rev-vdW-DF2 gives the reaction Al(CH3)2Cl* → Al(CH3)Cl* + CH3* on Al-terminated γ-TiAl(110) precovered with 8.8 CH3 per nm² (1.37 nm² surface supercell) (remark: this method missed its lab check on clean surfaces' barriers; the layer has a lower arrangement that the search missed; the barrier may be too high, as the path starts above the reactants' lowest state; the saddle has no imaginary mode on a rigid slab; the surface itself rearranges; counts from the reactant's rearranged layer; the top may be too high, as its layer is in a higher form than the reactant's; the search may have missed a lower arrangement of the layer; may include a further rebuilding of the surface; the layer is metastable; DFT didn't follow the whole path; it binds differently on the clean surface) a coverage-induced shift of the transition-state energy from its clean-surface value, both relative to the gas phase of 1.37 eV.
HSE06 gives an O vacancy with added S near the interface of orthorhombic Hf0.5Zr0.5O2(100) on amorphous SiO2 (0.3 Å into the orthorhombic Hf0.5Zr0.5O2 from interface 1) (remark: one site in one model; shallow levels aren't counted; the passivant doesn't stay bonded at the defect; the defect moves or rebonds away from this site; includes a wider rearrangement of the stack; a more oxidized form may be more stable; a charge that is stable in HSE06 wasn't tried in r2SCAN; its depth differs with its charge) a stable charge q for E<sub>F</sub> at the VBM of orthorhombic Hf<sub>0.5</sub>Zr<sub>0.5</sub>O<sub>2</sub> of 6 e and a favored charge state at E<sub>F</sub> = E<sub>C</sub> of orthorhombic Hf<sub>0.5</sub>Zr<sub>0.5</sub>O<sub>2</sub> of -1 e.